DFT results

r2SCAN+rVV10 run on Li5Hg3 in P63/mcm finished: energy of formation = -0.30 eV per atom
phonons alone in r2SCAN, at 300 K run on LiCu2P2 in I4/mmm finished: mean free path of electrons at 300 K in r2SCAN = 17.6 nm
r2SCAN+rVV10 run on Al5 Cu8 Re2 in I4/mmm finished: difference between the highest and the lowest plasma frequency = 4.05 eV
PBEsol run on Bi2 Cu1 Zr6 in P-62m finished: volume = 21.8 Å³ per atom
r2SCAN run on Ga1 Zn8 in R-3m finished: net moment = 0.00 μB per atom
HSE06+D3 run on Ca1 Na1 Sb1 in Pnma finished: volume = 27.0 Å³ per atom
r2SCAN+rVV10, from the Fermi surface run on Nb1 Te4 in P4/mcc finished: mean plasma frequency = 2.36 eV
HSE06 run on Cd1 K1 P1 in P6_3/mmc finished: computed band gap = 1.03 eV
Boltzmann equation in r2SCAN run on Al1 F4 Li1 in P2_1/c, temperature: 300 finished: mean lattice thermal conductivity at 300 K by the Boltzmann equation in r2SCAN = 6.36 W/(m K)
r2SCAN run on YNiGa in Pnma finished: volume = 17.8 Å³ per atom
r2SCAN run on Ba2 Bi2 O5 in P2_1/c finished: energy of formation = -2.09 eV per atom
r2SCAN+rVV10 run on VO2F in P21/m finished: volume = 11.8 Å³ per atom
isotropic Eliashberg theory in PBEsol run on Ca1 Os2 Si2 in I4/mmm finished: superconducting temperature by isotropic Eliashberg theory = 0.0 K
r2SCAN+rVV10 run on Al8 Ca1 Cu4 in I4/mmm finished: density = 4.35 g/cm³, energy above competing phases = -7 meV/atom, cohesive energy = 4.03 eV/atom, states at Fermi level = 0.20 per eV per atom
HSE06 run on Ni3MnO4 in Cmmm finished: largest atomic moment = 4.19 μB, magnetisation = 0.00 T, lead of parallel spins over the best other order = -93 meV per magnetic atom
r2SCAN run on Ca1 H12 Hf1 O12 P6 in R-3 finished: net moment = 0.00 μB per atom
r2SCAN+rVV10 run on C2 N2 S2 Sr1 in C2/m (remark: without LO-TO splitting) finished: top optical phonon = 2106 cm⁻¹
r2SCAN run on Ca3 Ge3 S4 Te2 in P-3m1 finished: density = 4.19 g/cm³, energy above competing phases = 101 meV/atom, cohesive energy = 4.06 eV/atom
HSE06 run on Ir1 P1 S1 in Pca2_1 finished: computed least direct gap = 3.37 eV, computed band gap with spin-orbit coupling = 2.47 eV, density = 9.45 g/cm³, energy above competing phases = -229 meV/atom [expt.: Ir1 P1 S1 (pyrite type): density = 9.4 g/cm³ (298 K, X-ray density)]
r2SCAN+rVV10 run on CaN2 in C2/c finished: spin polarisation of the current, negative for the minority spin = 0.0 %
PBEsol run on Si3 Te2 Th4 in P-3m1 finished: shear modulus = 42 GPa, Young's modulus = 109 GPa
r2SCAN run on B2 C2 Rh3 Tc4 in Fmmm finished: density = 10.00 g/cm³, energy above competing phases = 295 meV/atom, cohesive energy = 6.23 eV/atom, states at Fermi level = 0.65 per eV per atom
r2SCAN+rVV10 with independent particles and HSE06's gap, where absorption reaches 1 per μm run on K1 P1 Se5 Ti1 in C2/m (remark: by direct transitions alone, 0.14 eV above the indirect gap) finished: photon energy at which absorption reaches 1 per μm = 1.78 eV
HSE06 run on Rb2TlCl3 in P-3m1 finished: computed least direct gap = 5.09 eV
r2SCAN run on Cu3 Li2 Lu4 Y1 in P4/mmm finished: net moment = 0.00 μB per atom
r2SCAN run on AgTiO(AsO4) in P21/c finished: net moment = 0.00 μB per atom
a calculation of effective masses (r2SCAN on HSE06+D3's structure, without spin-orbit coupling) run on Ag1 Bi1 Cl6 Rb2 in Fm-3m finished: hole mass in the lightest direction = 0.45 mₑ, hole mass in the heaviest direction = 0.45 mₑ, holes' distance to the next band at their edge = 0.82 eV, electrons' least distance to the next band, among the states near their edge = 1.83 eV, holes' least distance to the next band, among the states near their edge = 0.72 eV
r2SCAN+rVV10 run on Au1 Bi1 Po2 in R-3m finished: net moment = 0.00 μB per atom
r2SCAN run on Bi1 Li1 O3 in Pnma finished: shear modulus = 69 GPa, Young's modulus = 169 GPa
r2SCAN run on NaZrTcH6 in F-43m finished: net moment = 0.00 μB per atom
PBEsol with the coupling to phonons run on H1 Li1 Pd2 in I4/mmm finished: Sommerfeld coefficient γ = 3.82 mJ/(mol K²)
HSE06 run on Li4Zn2Te3Se in Fmm2 finished: net moment = 0.00 μB per atom